Simulation summary

Q: What does r2SCAN ΔSCF on HSE06 geometries give for a Si atom (bonded to 2 O at 1.62 to 1.68 Å, 1 C at 1.94 Å and 1 Si at 2.43 Å; 1.3 Å from the defect's centre; 0.6 Å into the amorphous SiO2 from the interface) at an O vacancy (charge 0; 0.6 Å into the amorphous SiO2 from the interface) in a stack of SiO2 on (11-20)-oriented SiC (4H polytype) (remark: atoms' shifts narrowly missed their lab check; one small model of the interface; the frozen core made Si's shifts 12% too large in test molecules)?
A: The Si 2p binding energy shift with respect to the same atom without the defect is -0.68 eV.

Q: What does HSE06 ΔSCF give for a Si atom (bonded to 3 Si at 2.34 to 2.35 Å and 1 Ge at 2.38 Å; 4.6 Å from the defect's centre; 7.7 Å into the Si0.5Ge0.5 from the other interface) at interstitial H (charge -1; 7.9 Å into the Si0.5Ge0.5 from the interface) in a stack of fully strained Si0.5Ge0.5 on Si(001) (remark: atoms' shifts narrowly missed their lab check; one small model of the interface; the frozen core made Si's shifts 12% too large in test molecules)?
A: The Si 2p binding energy shift with respect to the same atom without the defect is -0.21 eV.

Task: estimate the PBEsol ΔSCF on HSE06 geometries result for a Si atom (bonded to 4 N at 1.70 to 1.75 Å; 2.8 Å from the defect's centre; 6.2 Å into the amorphous Si3N4 from the other interface) at interstitial Si (charge +2; 6.8 Å into the amorphous Si3N4 from the interface) in a stack of SiO2 on the Si3N4 substrate (remark: atoms' shifts narrowly missed their lab check; one small model of the interface; includes a wider rearrangement of the stack; a bond of the stack has broken; the frozen core made Si's shifts 12% too large in test molecules; not converged with the cell's size).
Answer: Si 2p binding energy shift with respect to the same atom without the defect 0.28 eV and initial-state contribution to the Si 2p core-level shift relative to the same atom without the defect 0.26 eV

Q: What does PBEsol ΔSCF on HSE06 geometries give for a Si atom (bonded to 1 S at 2.15 Å and 3 Si at 2.30 to 2.36 Å; bonded to the added S; 0.9 Å into the Si from the interface) at a Si dangling bond (backed by three Si, a centre of the Pb family) with added SH (charge 0; 0.3 Å into the amorphous SiO2 from the interface) in a stack of SiO2-covered Si(001) (model #3) (remark: atoms' shifts narrowly missed their lab check; one small model of the interface; the frozen core made Si's shifts 12% too large in test molecules)?
A: The Si 2p CLS vs. the average BE inside defect-free Si is 0.28 eV, the initial-state term of the Si 2p XPS chemical shift, measured from the mean peak position within the Si layer of the defect-free model is 0.04 eV and the contribution of final-state effects to ΔE_B(Si 2p), measured from the mean E_B inside the Si without the defect is 0.24 eV.

Q: What does r2SCAN ΔSCF on HSE06 geometries give for a Si atom (bonded to 1 H at 1.55 Å, 2 Si at 2.36 to 2.38 Å and 1 P at 2.37 Å; bonded to the added H and P; 1.3 Å into the Si0.75Ge0.25 from the Si0.75Ge0.25/SiO2 interface at the channel's upper face) at P on Si's site with added H (charge 0; 1.9 Å into the Si0.75Ge0.25 from the Si0.75Ge0.25/SiO2 interface at the channel's upper face) in a stack of HfO2/SiO2 on (001) Si0.75Ge0.25 coherently strained to silicon (remark: atoms' shifts narrowly missed their lab check; one small model of the interface; the alloy is an ordered stand-in; the frozen core made Si's shifts 12% too large in test molecules)?
A: The Si 2p binding energy shift with respect to the same atom without the defect is 0.35 eV.

Task: estimate the r2SCAN ΔSCF on HSE06 geometries result for a Si atom (bonded to 4 N at 1.71 to 1.81 Å; 1.8 Å from the defect's centre; 4.3 Å into the amorphous Si3N4 from the interface at the N face (000-1) of Al0.25Ga0.75N) at an N dangling bond (backed by two Si) (charge +1; 3.4 Å into the amorphous Si3N4 from the interface at the N face (000-1) of Al0.25Ga0.75N) in a stack of Al0.25Ga0.75N capped with Si3N4 on its polar surfaces (remark: atoms' shifts narrowly missed their lab check; one small model of the interface; the defect has rebonded away from its first site; the frozen core made Si's shifts 12% too large in test molecules).
Answer: Si 2p binding energy shift with respect to the same atom without the defect 0.41 eV

Q: What does PBEsol ΔSCF on HSE06 geometries give for a Si atom (bonded to 3 O at 1.63 to 1.64 Å and 1 Si at 2.37 Å; 1.4 Å from the defect's centre; 2.6 Å into the amorphous SiO2 from the interface at the Ga face (0001) of GaN) at an O vacancy (charge 0; 2.5 Å into the amorphous SiO2 from the interface at the Ga face (0001) of GaN) in a stack of GaN capped with SiO2 on its polar surfaces (remark: atoms' shifts narrowly missed their lab check; one small model of the interface; the frozen core made Si's shifts 12% too large in test molecules)?
A: The Si 2p binding energy shift with respect to the same atom without the defect is -0.52 eV, the initial-state contribution to the Si 2p core-level shift relative to the same atom without the defect is -0.10 eV and the final-state (screening) contribution to the Si 2p binding energy shift relative to the same atom in the defect-free structure is -0.42 eV.

Q: What does PBEsol ΔSCF on HSE06 geometries give for a Si atom (bonded to 1 O at 1.63 Å, 2 N at 1.71 to 1.72 Å and 1 Si at 2.42 Å; 1.4 Å from the defect's centre; 1.0 Å into the amorphous Si4O5N2 from the interface) at an N vacancy (charge 0; spin moment 1 μB; 0.4 Å into the amorphous Si4O5N2 from the interface) in a stack of Si4O5N2-on-silicon system with (001) substrate orientation (remark: atoms' shifts narrowly missed their lab check; one small model of the interface; the mean of any spin-split line; the frozen core made Si's shifts 12% too large in test molecules)?
A: The Si 2p binding energy shift with respect to the same atom without the defect is -0.25 eV.

Q: What does r2SCAN ΔSCF give for a complex of a substitutional scandium impurity at the silicon site and a silicon-on-carbon antisite in 4H-carborundum (4H polytype, charge +1, on the Si site with 4 C at 1.88 to 1.89 Å and the C site with 4 Si at 1.88 to 1.90 Å, atom: Si with 2 C at 2.02 to 2.46 Å, 3 Si at 2.10 to 2.22 Å and 1 Sc at 2.58 Å, part of the defect) (remark: such values missed their lab check; the frozen core may make Si's shifts 10 to 20% too large)?
A: The Si 2p core-level binding energy shift relative to the average over Si sites in the perfect crystal is -0.45 eV, the initial-state Si 2p binding-energy shift with respect to the Si site average in the pristine crystal is 0.10 eV and the final-state contribution to the Si 2p core-level shift relative to the average over Si sites in the perfect crystal is -0.55 eV.

Task: estimate the PBEsol ΔSCF on r2SCAN geometries result for a complex of a substitutional gallium impurity at the aluminum site and a substitutional silicon impurity at the aluminum site in alpha-aluminum(III) oxide (charge -1, atom: Si with 6 O at 1.79 to 1.86 Å, part of the defect) (remark: such values missed their lab check; the frozen core may make Si's shifts 10 to 20% too large).
Answer: Si 2p XPS chemical shift vs. Si on the Al site (q = +1) -1.07 eV